SOGGA predicts that Nb3GaC [Cmcm] has a DOS within ~0.4 eV of E<sub>F</sub> of 0.449 states/eV per atom.

r2SCAN+SOC gives Si substituting for Ga (12-fold site) in Y7Ga3N2 [P2/m] (1 in 6) a DOS within ~0.4 eV of E<sub>F</sub> of 0.423 states/eV per atom.

HSE06 gives the neutral point defect V<sub>Nb</sub> (site 2 of 7) in Nb<sub>13</sub>W<sub>3</sub> [Amm2] (supercell size: 32 atoms) a DOS within ~0.4 eV of E<sub>F</sub> of 0.913 states/eV per atom.

r2SCAN+D3(BJ) predicts that the neutral point defect V<sub>La</sub> (next to 3 Bi and 3 Te) in Bi<sub>3</sub>La<sub>6</sub>SbTe<sub>2</sub> [C2/m] (supercell size: 36 atoms) has a DOS within ~0.4 eV of E<sub>F</sub> of 0.268 states/eV per atom.

r²SCAN predicts that Mo substituting for Ge in Ni2Ge [P63/mmc] (1 in 12) has a DOS within ~0.4 eV of E<sub>F</sub> of 0.577 states/eV per atom.

TASK gives Hf2Ti2C3N [R-3m] a DOS within ~0.4 eV of E<sub>F</sub> of 0.208 states/eV per atom.

r2SCAN+SOC gives the neutral point defect V<sub>Pd</sub> in Ag<sub>5</sub>Pd<sub>2</sub> [C2/m] (supercell size: 28 atoms) a DOS within ~0.4 eV of E<sub>F</sub> of 0.265 states/eV per atom.

HSE06 predicts that the neutral point defect V<sub>In</sub> in CInNiRh<sub>2</sub> [P4/mmm] (supercell size: 30 atoms) has a DOS within ~0.4 eV of E<sub>F</sub> of 0.262 states/eV per atom.

r2SCAN-L predicts that Pb substituting for Sn in CuSbSnS4 [Imma] (1 in 4) has a DOS within ~0.4 eV of E<sub>F</sub> of 0.325 states/eV per atom.

HSE06 predicts that the point defect Zr<sub>Sc</sub> (next to 2 As and 3 S) in As<sub>4</sub>S<sub>3</sub>Sc<sub>8</sub> [C2/m] (1-in-16 replacement) has a DOS within ~0.4 eV of E<sub>F</sub> of 0.324 states/eV per atom.

r²SCAN predicts that the point defect Ru<sub>Mn</sub> in MnSn<sub>2</sub> [I4/mcm] (12.5% Ru-doped) has a DOS within ~0.4 eV of E<sub>F</sub> of 0.453 states/eV per atom, a spin polarization near E<sub>F</sub> of -14.23 %, a total magnetization of the cell of 18.86 μB and a largest local spin magnetic moment μ<sub>spin</sub> of 3.174 μB.

r²SCAN predicts that the neutral point defect V<sub>Au</sub> in AuCa<sub>2</sub>Cu [P4/mmm] (supercell size: 32 atoms) has a DOS within ~0.4 eV of E<sub>F</sub> of 0.633 states/eV per atom.